Simulation summary

The reaction HfCp2Me2 → Hf(C5H5)2Me* + Me* (HfCp2Me2 = bis(cyclopentadienyl)dimethylhafnium) at a full inhibitor layer of butanal (bound by butanal → C4H7O* + ½ H2; 4.0 per nm²), less one molecule per cell, on bare W(110) (1.48 nm² cell) was studied in r2SCAN+rVV10 (remark: not checked against measurements; other bonds change too; the inhibitors move aside, over an unknown barrier), where its reaction energy (from the separated reactants to the adsorbed products) equals -2.04 eV.
the reaction Si(CH3)(N(C(CH3)(NCH3))(CH3))* → SiN(C(CH3)(NCH3))(CH3)* + CH3* on Cu(111) was studied in RPBE//rev-vdW-DF2 (remark: not checked against measurements), where its reaction energy (each species adsorbed separately) equals 0.73 eV.
Within RPBE//rev-vdW-DF2, the reaction Ir(MeCp)(cod)* → Ir(cyclo[CCH2CH2CHCHCH2CH2CH])(MeCp)* + H* on Ir(211) (cod: 1,5-cyclooctadiene) (remark: this method puts whole depositions too far uphill) is found to have a reaction energy (each species adsorbed separately) of -1.44 eV.
The reaction Si-CH3 + H2O → Si-OH + CH4 of one molecule with one Si-CH3 bond in amorphous Si36N22C28H54 (SiCN:H, [H] = 39 at.%) (at one 1.86 Å Si–C linkage selected for a low-energy saddle point, target Si bonded to 3 N and 1 C, leaving C to 3 H and 1 Si, with Si–C–X angles of 109°, 112° and 113°) was studied in r2SCAN+rVV10 (remark: this method missed its lab check on reaction energies; the glass is a bond-switching model), where its reaction energy (from the free gas and the empty glass, with the by-product removed to the gas, negative if favourable) equals -1.20 eV.
the reaction SiBr* → Br* + Si* on Si-terminated HfSi(210) (axes b < c < a) was studied in r2SCAN+rVV10//rev-vdW-DF2 (remark: not checked against measurements), where its reaction energy (each species adsorbed separately) equals -0.54 eV.
The reaction SiH2* → SiH* + H* (decomposition of an adsorbed fragment; the group's H moves to a surface Si atom that is two bonds from its site) bridging the two atoms of one dimer (Si and Si) on Si(001)-(2×1), otherwise clean, 1 subsurface C atom under the site (surface cell area 2.36 nm²) was studied in RPBE//r2SCAN+rVV10 (remark: not checked against measurements), where its reaction energy equals -0.42 eV.
The ligand transfer F* + Sn(acac)2 → acac* + SnF(acac), which hands acac to a top Zn atom (originally bonded to 4 F and 1 O) on fluorinated wurtzite ZnO(10-10), with 11.9 F per nm² (1.34 nm² cell) was studied in r2SCAN+rVV10 (remark: not checked against measurements; the product has a lower form; the surface is metastable, as it has a lower form), where its reaction energy (from the separated reactants to the separated products) equals -0.48 eV and its desorption energy of the gaseous product equals 2.04 eV.
Within RPBE//r2SCAN+rVV10, the etch step *MoCl4 + *Cl → MoCl5(g) (the Mo is an adatom, and takes Cl from the terrace) on Cl-covered Mo(110) (3.6 Cl atoms per nm² on the terrace) (surface unit cell of 1.12 nm²) (remark: not checked against measurements; a structure isn't fully relaxed; its electronic state is in doubt) is found to have a reaction energy (to the adsorbed product in its lowest form found) of 0.89 eV.
Within rev-vdW-DF2, scission of CH2NH* into CH2N* and H* on γ-TiAl(110) terminated by Al (remark: not checked against measurements) is found to have a reaction energy (each species adsorbed separately) of -1.04 eV.
the reaction Ti(HN(CH3)2)(N(CH3)2)2(NH2)(Cp)* → Ti(N(CH3)2)2(NH2)(Cp)* + HN(CH3)2* on N/Ti-terminated TiN(100) was studied in r2SCAN+rVV10//rev-vdW-DF2 (remark: this method puts whole depositions too far uphill), where its reaction energy (each species adsorbed separately) equals -1.53 eV.
The reaction O-H* + (O)2SiHCl* → (O)3SiH* + HCl (later ligand exchange; following O-H* + SiHCl3 → O-SiHCl2* + HCl and then O-H* + O-SiHCl2* → (O)2SiHCl* + HCl; the grafted Si is bonded to two O of the surface) on a-SiO2 surface, OH coverage 4.1 nm⁻² (surface cell area 1.45 nm²) was studied in rev-vdW-DF2//r2SCAN+rVV10 (remark: not checked against measurements; may be largely strain; one patch of a glass that a learned potential made), where its reaction energy (to the separated products) equals 1.83 eV, its reaction energy (to the adsorbed products, before desorption) equals 1.62 eV and its desorption energy of the gaseous product equals 0.21 eV.
Within r2SCAN+rVV10, the reaction O-H* + Hf(NMe2)4 → O-Hf(NMe2)3* + HNMe2 (Hf(NMe2)4 = tetrakis(dimethylamido)hafnium) on amorphous TiO2 with 4.1×10¹⁴ OH/cm² (1.46 nm² surface unit cell) (remark: not checked against measurements; one patch of a glass that a learned potential made) is found to have a reaction energy (from the separated reactants to the adsorbed products) of -3.38 eV, a reaction energy (from the separated reactants to the separated products) of -1.97 eV and a desorption energy of the gaseous product of 1.40 eV.
scission of SiH3I* into SiH2I* and H* on the (100) face of the δ phase of Ni2Si terminated by Ni (axes b < a < c) was studied in RPBE//rev-vdW-DF2 (remark: not checked against measurements; a pose with a barely broken bond is lower), where its reaction energy (each species adsorbed separately) equals -0.29 eV.
The reaction N-H* + SiMe2(tBu)(NMe2) → N-SiMe2(tBu)* + HNMe2 (SiMe2(tBu)(NMe2) = (tert-butyl)(dimethylamino)dimethylsilane) on amorphous Si3N4 surface with 4.3 NH2 nm⁻² and 4.3 NH nm⁻² (1.16 nm² surface unit cell) was studied in optB88-vdW//r2SCAN+rVV10 (remark: not checked against measurements; its edge-sharing tetrahedra may be unusually reactive; one patch of a glass that a learned potential made; the slab has a lower form), where its reaction energy (from the separated reactants to the adsorbed products) equals -1.07 eV, its reaction energy (from the separated reactants to the separated products) equals -0.63 eV and its desorption energy of the gaseous product equals 0.43 eV.
Within optB88-vdW//rev-vdW-DF2, conversion of the ring species cyclo[CCH2CH2CHCHCH2CH2CH]* to cyclo[CCCH2CH2CHCHCH2CH2]* with release of H* onto Ru(0001) (remark: not checked against measurements) is found to have a reaction energy (each species adsorbed separately) of -0.55 eV.
the reaction Rh(cod)(Cp)* + O* → Rh(cyclo[CH2CH2CHCHCH2CHCHCH])(Cp)* + OH* on Rh(211) (cod: 1,5-cyclooctadiene) was studied in optB88-vdW//rev-vdW-DF2 (remark: this method puts whole depositions too far uphill), where its reaction energy (each species adsorbed separately) equals -1.34 eV.